First-principles data

formula & space group & functional & result \\
\hline
Cs2NaAl3F12 & R-3m & DFT-r2SCAN & highest mode slope 5.8 cm-1/GPa; highest mode Gruneisen parameter 0.44; least Gruneisen parameter of modes from 50 cm-1 -0.8; bulk modulus 52 GPa \\
Hf3ZrO8 & P-1 & DFT-r2SCAN & highest mode slope 3.2 cm-1/GPa; highest mode Gruneisen parameter 0.78; bulk modulus 190 GPa \\